Simulation summary

Q: What does PET-OMAD-S (machine-learned potential) give for KLaHf2O6 [Fm-3m] (at 8 GPa)?
A: The enthalpy relative to the Amm2 phase is 37.23 meV/atom.